CaBiTaO5 (space group P2_1/c, no. 14) | r2SCANh | net magnetization 0.0 μB/atom
h-BaTiO3 | r2SCANh | net magnetization 0.0 μB/atom
BaAl2O(BO3)2 (space group R32) | HSE06 hybrid DFT | net magnetization 0.0 μB/atom
K2NaVOF5 (space group I4mm) | r2SCAN+U (remark: the magnetic order is undecided) | net magnetization 0.1 μB/atom
PbIn2O5 (space group Cmcm, no. 63) | r2SCAN meta-GGA | net magnetization 0.0 μB/atom
MnCoGa (space group P4/mmm, no. 123) | r2SCAN meta-GGA | net magnetization 0.4 μB/atom
Na4Fe(P3O9)2·2H2O (space group P-1, no. 2) | r2SCAN+U (remark: the magnetic order is undecided) | net magnetization 0.1 μB/atom
MnSn(PO4)2 (space group P2_1/m, no. 11) | r2SCAN+U | net magnetization 0.0 μB/atom
Rb3ScNb2O8 (space group P-3m1, no. 164) | r2SCAN meta-GGA | net magnetization 0.0 μB/atom
Ba2Cu6P3 (space group P-62m, no. 189) | r2SCAN+rVV10 | net magnetization 0.0 μB/atom
Li2TaN2F (space group Pmmn, no. 59) | optB86b-vdW | net magnetization 0.0 μB/atom
LaSc3Te6 (space group P2_1/m, no. 11) | r2SCAN+rVV10 | net magnetization 0.0 μB/atom
Ho3Pd3Ga8 (space group Immm, no. 71) | r2SCAN meta-GGA (remark: 4f moments left out) | net magnetization 0.0 μB/atom
Sr2PtN2 (space group I4/mmm, no. 139) | r2SCAN meta-GGA | net magnetization 0.0 μB/atom
TaAs2 (space group C2/m, no. 12) | r2SCAN meta-GGA | net magnetization 0.0 μB/atom
orthorhombic NaMnO2 | r2SCAN+U | net magnetization 0.0 μB/atom
AuPb4 (space group Ccce) | r2SCAN meta-GGA | net magnetization 0.0 μB/atom
NiUO4 (space group Imma, no. 74) | r2SCAN+U | net magnetization 0.0 μB/atom
AlTaO4 (space group C2/m, no. 12) | r2SCAN0 | net magnetization 0.0 μB/atom
K2ThS3 (space group C2/m, no. 12) | r2SCAN+rVV10 | net magnetization 0.0 μB/atom
Sr2TmNbO6 (space group Imm2, no. 44) | r2SCAN meta-GGA (remark: 4f moments left out) | net magnetization 0.0 μB/atom
Si2Se (space group Cmcm, no. 63) | B3LYP | net magnetization 0.0 μB/atom
Ga3BO6 (space group Pnma, no. 62) | r2SCAN meta-GGA | net magnetization 0.0 μB/atom
low-temperature Mn4Al11 | r2SCAN meta-GGA | net magnetization 0.1 μB/atom
Sr2Mg2Cd15 (space group R-3m, no. 166) | r2SCAN meta-GGA | net magnetization 0.0 μB/atom
AcAs (space group Fm-3m, no. 225) | r2SCAN+rVV10 | net magnetization 0.0 μB/atom
Bi3FeMo2O12 (space group C2/c, no. 15) | r2SCAN meta-GGA | net magnetization 0.0 μB/atom
HfZrN2 (space group R-3m, no. 166) | r2SCAN meta-GGA | net magnetization 0.0 μB/atom
Ti3C2 (space group R-3m) | r2SCAN meta-GGA | net magnetization 0.0 μB/atom
CoGa4 (space group R-3m, no. 166) | r2SCAN meta-GGA | net magnetization 0.0 μB/atom
CdZn4S5 (space group P3m1) | r2SCAN meta-GGA | net magnetization 0.0 μB/atom
La3CoZn (space group P21/m) | r2SCAN meta-GGA (remark: the magnetic order is undecided) | net magnetization 0.1 μB/atom